Task: estimate the DFT-HSE06 result for tetragonal CuRhTa2 (P4/mmm, #123).
Answer: average DOS within approximately ±0.2 eV of the Fermi level 0.804 states/eV per atom and average Fermi velocity 4.841 10⁵ m/s

Task: estimate the DFT-r2SCAN result for trigonal Al7Zn2 (P-31m, #162) (remark: doubtful).
Answer: average DOS within approximately ±0.2 eV of the Fermi level 0.335 states/eV per atom

Task: estimate the DFT-r2SCAN result for tetragonal Ga2PtRu (P4/mmm, #123).
Answer: average DOS within approximately ±0.2 eV of the Fermi level 0.256 states/eV per atom, average Fermi velocity 5.981 10⁵ m/s, direction-averaged Drude plasma frequency 4.948 eV, Drude plasma frequency for light polarized in the basal plane 4.838 eV, c-axis Drude plasma frequency 5.161 eV and ρ × λ (directional average) 15.89 10⁻¹⁶ Ω m²

Q: What does GFN1-xTB (tight binding) give for WSi3C4 (Amm2) (-4.5% biaxial strain in the (001) plane, other dimensions held)?
A: The average DOS within approximately ±0.2 eV of the Fermi level is 0.081 states/eV per atom, the ΔE vs. the undeformed cell is 69.26 meV atom⁻¹ and the average in-plane stress (σxx + σyy)/2 (tensile > 0) is -23.07 GPa.

Task: estimate the MS2 result for tetragonal Ni2CaSi2N (I4/mmm, #139).
Answer: average DOS within approximately ±0.2 eV of the Fermi level 0.310 states/eV per atom

Task: estimate the DFT-PBEsol result for orthorhombic Pt4CrHf (Pmmm, #47) (remark: not the ground state).
Answer: average DOS within approximately ±0.2 eV of the Fermi level 0.699 states/eV per atom, spin polarisation near the Fermi level 19.54 %, G_VRH 87.24 GPa, Young's modulus (Voigt–Reuss–Hill average) 231.5 GPa, largest on-site spin moment 1.968 μB and Poisson's ratio (Hill) 0.327

Task: estimate the optB88-vdW result for ω-Ti (uniaxially strained by -1.5% along [0001]).
Answer: average DOS within approximately ±0.2 eV of the Fermi level 1.056 states/eV per atom, average Fermi velocity 2.128 10⁵ m/s, ΔE vs. the undeformed cell 2.736 meV atom⁻¹ and stress along the uniaxial loading direction (positive for tension) -3.484 GPa

Task: estimate the DFT-HSE06 result for hexagonal ZrN (P-62m, #189) (under biaxial strain of +2.4% in the (0001) plane).
Answer: average DOS within approximately ±0.2 eV of the Fermi level 0.606 states/eV per atom, ΔE vs. the undeformed cell 19.59 meV atom⁻¹ and average in-plane stress (σxx + σyy)/2 (tensile > 0) 9.679 GPa